formula; symmetry; system; theory; remark; strain normal to the (110) plane [%]
tetragonal Tl₂CuCl₂Br₂; I4/mmm, no. 139; -1% isotropic strain within the (110) plane; DFT (r2SCAN); -; 0.612
tetragonal Ti₄CuAl intermetallic; P4/mmm, no. 123; -1.5% isotropic strain within the (110) plane; DFT (r2SCAN); -; 1.681
tetragonal V₅Al₄ intermetallic; I4/mmm, no. 139; -1% isotropic strain within the (110) plane; DFT (r2SCAN); -; 0.764
tetragonal Hf₃Mn₂Pd intermetallic; P4/mmm, no. 123; +2% isotropic strain within the (110) plane; DFT (r2SCAN); -; -1.743
tetragonal Co₂PdFe₄ intermetallic; I4mm, no. 107; +1.6% isotropic strain within the (110) plane; DFT (r2SCAN); -; -1.404
tetragonal Sc₄TiCd₅ intermetallic; P4/mmm, no. 123; +0.5% isotropic strain within the (110) plane; DFT-PBEsol; -; -0.300
tetragonal Y₄Rh₃Pt intermetallic; P4/mmm, no. 123; +3% isotropic strain within the (110) plane; DFT (r2SCAN); -; -2.887
V3Ru2; P4/mmm; +1% biaxial strain in the (110) plane; DFT (r2SCAN); -; -0.942
tetragonal tungsten germanide (WGe₂); I4/mmm, no. 139; -1.2% isotropic strain within the (110) plane; DFT (r2SCAN); -; 0.412
tetragonal neptunium palladium silicide (NpPd₂Si₂); I4/mmm, no. 139; +2.4% isotropic strain within the (110) plane; DFT-PBEsol; not the ground state; -2.679
Ta6Mo; I4/mmm; -1.5% biaxial strain in the (110) plane; DFT (r2SCAN); -; 1.674
tetragonal FePd₄Ni₄ intermetallic; I4/mmm, no. 139; +3% isotropic strain within the (110) plane; DFT (r2SCAN); -; -3.859